Calculated properties

Sr3As2 (P-3m1, no. 164) was studied in DFT (PBEsol) (remark: doubtful), where its mean electronic relative permittivity equals 8.897 and its long-wavelength refractive index (mean over directions) equals 2.983.

Mg2HgZnTeS3 (Cm, no. 8) was studied in r2SCAN meta-GGA, where its mean electronic relative permittivity equals 5.698 and its long-wavelength refractive index (mean over directions) equals 2.387.

Within DFT (PBEsol), In2TeS4 (I4/m, no. 87) is found to have a mean electronic relative permittivity of 8.313 and a long-wavelength refractive index (mean over directions) of 2.883.

Within r2SCAN+D3(BJ), Cd6HfO8 (Fm-3m, no. 225) (remark: doubtful) is found to have a mean electronic relative permittivity of 4.946 and a long-wavelength refractive index (mean over directions) of 2.224.

Within AK13, Rb2MgI2Cl2 (I4/mmm, no. 139) is found to have a mean electronic relative permittivity of 2.369, a long-wavelength refractive index (mean over directions) of 1.539 and a birefringence (extraordinary less ordinary index) of -0.082.

Within DFT (PBEsol), CdMg2S2O (Cm) (remark: doubtful) is found to have a mean electronic relative permittivity of 5.039 and a long-wavelength refractive index (mean over directions) of 2.245.

Within AM05, SiGe (P21) (remark: doubtful) is found to have a mean electronic relative permittivity of 27.19 and a long-wavelength refractive index (mean over directions) of 5.215.

SrAg2S2 (P-3m1, no. 164) was studied in HLE16, where its mean electronic relative permittivity equals 4.773 and its long-wavelength refractive index (mean over directions) equals 2.185.